First-principles data

Calculations on the monoclinic ZnTiMoO6(010) surface [Cm] (5.5 Å film) with GGA-PBE yield an electron affinity of 5.09 eV.
Calculations on a nanosheet of monoclinic SnGe3S2Se2 [Pm] (1 layer) with HSE06@PBE (remark: doubtful) yield an electron affinity of 3.21 eV.
Calculations on the (10-10) surface of hexagonal InGaO3 [P63/mmc] (8.6 Å film) with HSE06@PBE yield an electron affinity of 4.46 eV.
With GGA-PBEsol, we obtain for the monoclinic Hg4S2SeTe(010) surface [Cm] (8.6 Å film) an electron affinity of 4.62 eV.
Calculations on a nanosheet of monoclinic ordered In0.75Ga0.25Se [Pm] (2 layers) with r²SCAN+D3(BJ) (remark: doubtful) yield an electron affinity of 4.56 eV.
Calculations on the (11-20) surface of CsK3Cl4 [R-3m] (6.9 Å film) with WC yield an electron affinity of 0.80 eV.
Calculations on the trigonal ordered InAs0.5Sb0.5(11-20) surface [P3m1] (4.5 Å film) with GGA-PBE yield an electron affinity of 3.55 eV.
With DFT-LDA, we obtain for a (110) film of BaTe (about 10 Å thick) an electron affinity of 2.81 eV.
In experiments on AlN (P63mc), the electron affinity is 1.9 eV. Calculations on the (10-10) surface of wurtzite AlN [P63mc] (10.9 Å film) with GGA-PBE yield an electron affinity of 3.01 eV.
With HSEsol, we obtain for the monoclinic ordered GeS0.5Se0.5(010) surface [Cm] (7.7 Å film) an electron affinity of 3.99 eV.
Calculations on a nanosheet of GaS with PBE+D3 yield an electron affinity of 4.06 eV.
With MS2, we obtain for the NiAs-type MgTe(10-10) surface (18.3 Å film) an electron affinity of 4.50 eV.